r²SCAN run on InGaZnO4 (amorphous, low density, 5.24 g/cm³), Zn atom (bonded to 4 O; 2.98 Å from the defect) at an O vacancy holding one H (charge +1; as H on metal; the missing O was bonded to 1 Ga and 2 Zn; nearest metals Ga at 1.9 Å, Zn at 2.1 Å, Zn at 2.2 Å, Zn at 3.0 Å and Ga at 3.0 Å) (remark: not checked against measurements; a learned potential made the glass; includes a lasting rearrangement of the glass; without the cell's charged background, about 0.2 eV higher per unit of positive charge; with the core hole its sign may differ) finished: initial-state Zn 1s binding-energy shift (relative to its element's mean in the defect-free film) = -0.13 eV, initial-state Zn 1s binding-energy shift (relative to the same atom without the defect) = -0.39 eV
r²SCAN run on amorphous In-Ga-Zn oxide (In:Ga:Zn = 1:3:6), Zn atom (bonded to 4 O; 3.81 Å from the defect) at an O vacancy (charge 0; the missing O was bonded to 1 Ga and 2 Zn; nearest metals Ga at 1.5 Å, Zn at 1.6 Å, Zn at 2.6 Å, Ga at 2.9 Å and Zn at 3.7 Å) (remark: not checked against measurements; a learned potential made the glass; includes a lasting rearrangement of the glass; with the core hole its sign may differ) finished: initial-state Zn 1s binding-energy shift (relative to its element's mean in the defect-free film) = -0.09 eV, initial-state Zn 1s binding-energy shift (relative to the same atom without the defect) = -0.47 eV